tetragonal Ti<sub>2</sub>NiB<sub>2</sub> (#127) by AM05 => density of states within about 0.4 eV of the Fermi level 0.615 states/eV per atom
monoclinic Mg<sub>2</sub>Zn<sub>3</sub>SSe<sub>4</sub> (#8) by DFT-r2SCAN => electron effective mass 0.17 electron masses
tetragonal Cs<sub>2</sub>MgSnTe<sub>4</sub>(100) surface (#121), 9.0 Å thick film by DFT-PBEsol => ionization energy 5.3 eV
KAuCl2 (C2/m), (100) surface, 4.1 Å film by HISS+SOC => electron affinity 1.7 eV